Calculations on wurtzite AlN with Zn on 8.33% of the cation sites and Zr on 8.33% of the cation sites ((0001) film at +1% biaxial strain, one quasi-random Al40Zn4Zr4N48 cell, uniform polarization reversal through the layered hexagonal structure) with HSE06 on r²SCAN+rVV10 geometries (remark: not checked against measurements) yield a ΔE_sw (switching barrier) of 288.8 meV per formula unit.
With PBE0-D3(BJ)/SMD//B3LYP-D4 with 12 explicit outer waters, we obtain for the aqueous equilibrium [Fe(C2H3O2)(H2O)5]⁺ + C2H3O2⁻ ⇌ [Fe(C2H3O2)2(H2O)4] + H2O (ligand, in any protonation state: acetate) (remark: the same calculation in ωB97M-V/SMD missed its lab check; the method's mean absolute error on like measurements is 3.3 log units) a base-10 logarithm of the binding constant K at 25 °C of 0.2.